First-principles data

Ag2BaGeSe2S2 (#42) / LDA (remark: doubtful: it includes the strain energy of another functional's geometry) / alloy formation enthalpy from the I-42m parent compounds BaAg2GeS4 and BaAg2GeSe4 8.653 meV/atom
Ag2BaGeSeS3 (#8) / LDA (remark: doubtful: it includes the strain energy of another functional's geometry) / alloy formation enthalpy from the I-42m parent compounds BaAg2GeS4 and BaAg2GeSe4 4.972 meV/atom